Computed values

According to r2SCAN+rVV10, MoAgLiO4(100) surface in I-4, No. 82 (10.1 Å film) has a calculated band gap of 3.19 eV.
At the r2SCAN level, the (11-20) surface of Ru3Ni in P-6m2 (4.0 Å film) shows an average distance from each atom to its closest neighbor of 2.404 angstrom, a vertical distance between the film's topmost and bottommost nuclei of 2.472 angstrom and a smallest interatomic separation of 2.289 angstrom.
According to r2SCAN, Cu3SrGe2 in C2/m, No. 12 has a V/N of 17.7 Å³ per atom.
According to r2SCAN+D3(BJ), a two-dimensional structure of hafnium triselenide in P21/m, No. 11 (1 layer) has a cleavage energy Ecl of 0.38 J/m^2.
At the PBEsol level, Pt7Ag5 in P2/m shows a V/N of 15.5 Å³ per atom.
According to r2SCAN+SOC, Al-site Cd (site 3 of 3) in Al3Ni4Hf in P4/mmm, No. 123 (1 in 12) (remark: doubtful: it includes the strain energy of another functional's geometry) has an energy of substitution of 1.50 eV.
At the r2SCAN level, Mn3SiGe in R-3m, No. 166 shows a net spin moment of 1.58 Bohr magnetons per atom.
According to r2SCAN, Te-site Bi in sulvanite-type copper tantalum telluride (1 in 16) has an energy of substitution of 1.92 eV.
According to LDA, neutral interstitial Te in Ag3Te in C2/m, No. 12 (32-atom cell, Te-rich) (remark: doubtful: it includes the strain energy of another functional's geometry) has an E_form of 0.94 eV.
At the r2SCAN+SOC level, La2Sb(001) surface in Pnma, No. 62 (21.0 Å film) shows a calculated band gap of 0.00 eV. Experimentally, bulk La2Sb (I4/mmm) has a band gap of 0 eV (a metal, no gap).
At the r2SCAN level, Gd substituting for Hf in cotunnite HfO2 in Pnma (1 in 8) shows a calculated largest spacing between adjacent energy levels near the Fermi level of 3.885 eV and a calculated HOMO-LUMO energy gap ΔEHL of 0.000 eV. Experimentally, undoped HfO2 (monoclinic, P21/c) has a band gap of 5.7 eV.
According to PET-OMat-S (machine-learned potential), ordered Sr0.75Ca0.25Au2Al in Imm2, No. 44 has a transverse acoustic velocity vT in polycrystalline form of 1.703 km s⁻¹ and a θD^el of 197.1 K.
At the r2SCAN level, Al3Ni2Ru(101) surface in P4/mmm, No. 123 (5.6 Å film) shows a work function of 4.45 eV.
At the vdW-DF2 level, SnZrSe4 in Imm2, No. 44 shows a V/N of 30.2 Å³ per atom.
At the HSE06 level, Al-site Ga in Al2Au4ScCa in R-3m, No. 166 (1 in 8) (remark: doubtful: it includes the strain energy of another functional's geometry) shows an energy of substitution of 0.29 eV.
At the r2SCAN level, SnGaPtBaGe in Aem2, No. 39 shows a unit cell dimension a of 6.665 angstrom, a unit-cell parameter b of 6.634 angstrom, a lattice parameter c of 10.63 angstrom, a volumetric mass density of 8.387 g/cm³, an average distance from each atom to its closest neighbor of 2.730 angstrom and an avg. distance from Sn to its 4 NNs of 2.809 angstrom.
At the r2SCAN+SOC level, Al3PtHf3Ge2(10-10) surface in P-62m, No. 189 (5.9 Å film) shows a density of electronic states g(E) within roughly 0.2 eV on either side of the Fermi level of 0.551 states/eV per atom.
According to r2SCAN, the (10-10) surface of NbCo in P63/mmc (4.3 Å film) has a net spin moment of 0.66 Bohr magnetons per atom.
At the BLYP+D3 level, ordered Zn0.5Hg1.5GeTe4 in C2, No. 5 (remark: doubtful: it includes the strain energy of another functional's geometry) shows an E_f of -0.12 eV atom⁻¹.
At the rSCAN level, Ba2Pd4ZnAs3 in P-4m2 shows a density of electronic states g(E) within roughly 0.4 eV on either side of the Fermi level of 0.470 states/eV per atom.
According to HSEsol, Ag8Sb(110) surface in I4/mmm, No. 139 (12.3 Å film) has a density of electronic states g(E) within roughly 0.2 eV on either side of the Fermi level of 0.257 states/eV per atom.
At the PBEsol level, the neutral Cs vacancy (site 1 of 2) in CsC in P31m, No. 157 (36-atom cell) (remark: doubtful: the moment doesn't fit the electron count, so bands are partly filled on this k-mesh) shows a total spin magnetic moment of the cell of 0.510 Bohr magnetons and a highest spin magnetic moment among all atomic sites of 0.044 Bohr magnetons.
According to AM05, Sc2MgB6 in P6/mmm, No. 191 has a calculated band gap of 0.00 eV.
According to PBEsol, the (11-20) surface of MgHgTe2 in P3m1 (9.2 Å film) has an electron affinity of 3.97 eV.